DFT results

tetragonal SnO(001)/trigonal Ag2BaS2(0001) by r2SCAN+rVV10 → work of separation 0.63 J/m², shortest distance across 2.69 Å, interface dipole -0.80 eV
film of YIn3 on ZnO(10-10) by r2SCAN → interface energy -1.60 J/m²